DFT results

According to r2SCAN meta-GGA, GdYZr3N5 [R3m] has a G of 153 GPa and an E of 373 GPa.
According to r2SCAN meta-GGA, NbPdSi [Pnma] has a G of 90 GPa and an E of 235 GPa.